the gas-phase dissociative ionization e⁻ + CHFClI → CHClI + F⁺ + 2 e⁻ | CCSD(T)//ωB97X-D3(BJ) | thermochemical threshold energy at 0 K: 21.83 eV
Ge⁻ formation from gaseous Ge(CF3) by electron attachment with loss of neutral CF3 | r2SCAN-D4//ωB97X-D3(BJ) (remark: not checked against measurements) | thermochemical threshold energy at 0 K: 1.02 eV
gas-phase dissociative ionization e⁻ + Mo(EtCp)(CO)2 → Mo(CO)2⁺ + EtCp + 2 e⁻ | ωB97M-V//ωB97X-D3(BJ) (remark: not checked against measurements) | thermochemical threshold energy at 0 K: 11.11 eV
dissociative ionization of gas-phase RhO3 by electron impact to give RhO2⁺ + O + 2e⁻ | PBE0-D3(BJ)//ωB97X-D3(BJ) (remark: not checked against measurements) | thermochemical threshold energy at 0 K: 13.06 eV
dissociative attachment process e + GeH2(OH2) → H⁻ + GeH(OH2) in the gas phase | PBE0-D3(BJ)//ωB97X-D3(BJ) (remark: not checked against measurements) | thermochemical threshold energy at 0 K: 2.29 eV
dissociative electron ionisation of isolated SiF(NH2)2 (products: SiF(NH2), NH2⁺, 2 e⁻) | CCSD(T)//ωB97X-D3(BJ) (remark: not checked against measurements) | thermochemical threshold energy at 0 K: 13.59 eV
gas-phase ion-pair formation e⁻ + Rh(MeCp)(C2H4)2 → Rh(MeCp)(C2H4)⁻ + C2H4⁺ + e⁻ | r2SCAN-D4//ωB97X-D3(BJ) (remark: not checked against measurements) | thermochemical threshold energy at 0 K: 10.98 eV
polar dissociation of gaseous SnH3(NiPr2) under electron impact (negative ion: SnH3⁻, positive ion: rearranged NiPr2⁺) | ωB97M-V//ωB97X-D3(BJ) (remark: not checked against measurements) | thermochemical threshold energy at 0 K: 5.73 eV
Cl⁻ formation from gaseous TiCl3(NC4H8) by electron-induced ion-pair dissociation, leaving TiCl2(NC4H8)⁺, ligand: pyrrolidino | PBE0-D3(BJ)//ωB97X-D3(BJ) (remark: not checked against measurements) | thermochemical threshold energy at 0 K: 8.02 eV
the gas-phase dissociative electron attachment e⁻ + ReO3Me → ReO2Me⁻ + O | B2GP-PLYP-D3(BJ)//ωB97X-D3(BJ) (remark: not checked against measurements) | thermochemical threshold energy at 0 K: 4.78 eV
the gas-phase ion-pair formation e⁻ + H2NO → NH2⁺ + O⁻ + e⁻ | r2SCAN-D4//ωB97X-D3(BJ) (remark: not checked against measurements) | thermochemical threshold energy at 0 K: 13.51 eV
the gas-phase dissociative ionization e⁻ + Al(SiH3)Cl2 → AlCl2⁺ + SiH3 + 2 e⁻ | r2SCAN-D4//ωB97X-D3(BJ) (remark: not checked against measurements) | thermochemical threshold energy at 0 K: 10.74 eV
gas-phase dissociative electron attachment e⁻ + SiH2(PMe3) → SiH(PMe3)⁻ + H | CCSD(T)//ωB97X-D3(BJ) (remark: not checked against measurements) | thermochemical threshold energy at 0 K: 2.69 eV
gas-phase dissociative ionization e⁻ + Ru(acac)(cod) → Ru(cod)⁺ + acac + 2 e⁻, acac: acetylacetonato, cod: 1,5-cyclooctadiene | ωB97M-V//ωB97X-D3(BJ) (remark: not checked against measurements) | thermochemical threshold energy at 0 K: 10.34 eV
the gas-phase dissociative ionization e⁻ + nPrCOOH → CH2C(O)OH⁺ (rearranged) + C2H5 + 2 e⁻, parent molecule: butyric acid | CCSD(T)//ωB97X-D3(BJ) | thermochemical threshold energy at 0 K: 11.78 eV
Cl⁻ formation from gaseous NbFCl3 by electron-induced ion-pair dissociation, leaving NbFCl2⁺ | CCSD(T)//ωB97X-D3(BJ) (remark: not checked against measurements) | thermochemical threshold energy at 0 K: 8.68 eV